r2SCAN run on Zr2CS MAX phase, neutral C vacancy (V_C), pure-element reservoirs, 32-atom supercell finished: energy of formation = 3.5 eV